At the r²SCAN+rVV10 with HSE06 band edges level, an Al atom occupying a Mg lattice site in ordered Mg0.5Cd0.5Se (No. 160) (in the growth that favours it most) shows a defect formation enthalpy with the Fermi energy at midgap of -0.33 eV.

At the HSE level, a C atom occupying a B lattice site complexed with the B vacancy in c-BN (remark: shallow levels aren't counted) shows a highest charge state in which the defect is stable of 1 e and a minimum stable defect charge q of -2 e.

At the r²SCAN with HSE06 band edges level, the O vacancy in BaWTeO5F2 (No. 14) (site 4e at 0.29 0.51 0.41, in the growth that favours it most) (remark: further charges may be stable) shows a ΔE_f(q = +2) with the Fermi energy at the VBM of -3.53 eV, a ΔE_f(q = +1) with the Fermi energy at the VBM of -0.62 eV and a ΔE_f(q = 0) with the Fermi energy at the VBM of 1.59 eV.

At the HSE level, Y on Sr's site in SrAu2O4 (I41/a) (remark: further charges may be stable) shows a (0/+1) CTL above the VBM of 2.69 eV and a (0/+1) CTL below the CBM of 0.56 eV.

At the r²SCAN with HSE06 band edges level, Si vacancy in CaAl2SiO6 (Cc) (remark: further charges may be stable) shows a (-2/-1) CTL above the VBM of 2.64 eV, a (-2/-1) CTL below the CBM of 4.00 eV, a (-3/-2) CTL above the VBM of 3.01 eV, a (-3/-2) CTL below the CBM of 3.63 eV, a (-4/-3) CTL above the VBM of 3.96 eV and a (-4/-3) CTL below the CBM of 2.69 eV.

At the r²SCAN level, LaFe2AsN (112) (No. 63) (top layer FeAs, then Fe) shows an outward displacement of the outermost As atoms relative to the slab centre of 0.12 Å and an outward displacement of the outermost Fe atoms relative to the slab centre of -0.36 Å.

According to r²SCAN, Fe2AlO4 spinel (110) (No. 227) (top layer FeO2, then FeAlO2) has a WF of 5.4 eV.

According to r²SCAN+U, Rb2NaMnO4 (10-1) (No. 11) (top layer Rb, then O) has an energy of filled surface states above the top of the valence band of 0.10 eV and a direction-averaged surface stress (tensile positive) of 0.3 N/m.